{"compound": "Ti3Ni2", "space_group": "P4/mmm, #123", "system": "(110) slab, t_film = 8.4 Å", "method": "mBEEF", "work function [eV]": 3.94}
{"compound": "Fe5CoNi4", "space_group": "P4/mmm, #123", "system": "(110) slab, t_film = 3.5 Å", "method": "DFT (r2SCAN)", "work function [eV]": 4.53}
{"compound": "Zr2Ir6B", "space_group": "Fm-3m, #225", "system": "(111) slab, t_film = 4.6 Å", "method": "DFT (r2SCAN)", "work function [eV]": 4.88}
{"compound": "Co3Pt2Ni4", "system": "(100) film, about 11 Å thick (on the ordered crystal's own axes)", "method": "DFT (r2SCAN)", "work function [eV]": 4.67}
{"compound": "Zr2Ge", "system": "(100) film, about 10 Å thick", "method": "AM05", "work function [eV]": 3.02}
{"compound": "Fe4Co3", "space_group": "I4/mmm", "system": "(100) surface, 5.6 Å film", "method": "hybrid DFT (HSE06)", "remark": "doubtful: the cells may be in different spin or electronic states, so their differences needn't come from the stated change", "work function [eV]": 3.67}
{"compound": "ScAu2Zn", "space_group": "Fm-3m, #225", "system": "(110) slab, t_film = 9.2 Å", "method": "DFT (r2SCAN)", "work function [eV]": 4.06}
{"compound": "MgPb2SnSe4", "space_group": "C2/m", "system": "(010) surface, 6.3 Å film", "method": "DFT (r2SCAN)", "work function [eV]": 4.29}
{"compound": "ZrNbCAs", "space_group": "P-3m1, #164", "system": "(11-20) slab, t_film = 8.4 Å", "method": "DFT (r2SCAN)", "remark": "doubtful: the differences between the cells may be largely numerical noise or rounding", "work function [eV]": 3.95}
{"compound": "TaBSe", "space_group": "R-3m", "system": "sheet, 2 layers", "method": "r2SCAN+D3(BJ)", "remark": "doubtful", "work function [eV]": 4.85}
{"compound": "Pd2B", "space_group": "Pnnm, #58", "system": "(110) slab, t_film = 3.5 Å", "method": "DFT (r2SCAN)", "remark": "doubtful", "work function [eV]": 4.50}
{"compound": "ScZrRuCo", "space_group": "P4mm", "system": "(110) surface, 6.7 Å film", "method": "DFT-PBEsol", "work function [eV]": 4.26}
{"compound": "SrHfPt", "space_group": "P4/nmm, #129", "system": "(100) slab, t_film = 4.7 Å", "method": "MS0", "work function [eV]": 2.35}
{"compound": "Au3Cu", "space_group": "P63/mmc, #194", "system": "(10-10) slab, t_film = 9.7 Å", "method": "hybrid DFT (HSE06)", "remark": "doubtful", "work function [eV]": 5.08}
{"compound": "TaNb5Mo6", "space_group": "Immm, #71", "system": "(001) slab, t_film = 13.5 Å", "method": "DFT-PBEsol", "work function [eV]": 4.58}
{"compound": "RhGeO4", "space_group": "Cmmm, #65", "system": "(010) slab, t_film = 12.6 Å", "method": "DFT (r2SCAN)", "work function [eV]": 7.03}